formula  symmetry  method  result
monoclinic ClCsCu3O10V2Zn2  C2, no. 5  DFT-r2SCAN  formation energy -1.8 eV per atom
monoclinic Br6NiSr2  P21/c, no. 14  r2SCAN+U+rVV10  electron effective mass 28.00 electron masses
orthorhombic Au3BiCa  Cmcm, no. 63  DFT-r2SCAN  interband ε2 (3 eV) 8.3; interband ε2 (5 eV) 5.7
trigonal CrLaO6U  P-31c, no. 163  r2SCAN+U  hole mass (in the ab plane) 3.6 m_e